Calculated properties

Crystal, Symmetry, Case, Theory, "Electron mobility μe along the most favorable axis, from full electron–phonon matrix elements [cm² V⁻¹ s⁻¹]", Electron weighted mobility μw (mobility × DOS mass^(3/2)) [cm² V⁻¹ s⁻¹], Momentum relaxation time τm of electrons [fs], abs(S) at ne = 10¹⁸ cm⁻³ (same model) [μV/K], Acoustic phonon contribution to electron resistivity (to the nearest 5%) [%], HSE06 electron DOS effective mass [m_e]
3C-carborundum, No. 216, carriers: electrons, "PBEsol, with HSE06's band energies", 2300, 1200, 370, 390, 50, 0.66
BeTe, F-43m, carriers: electrons, "PBEsol, with HSE06's band energies", 430, 410, 89, 430, 35, 0.98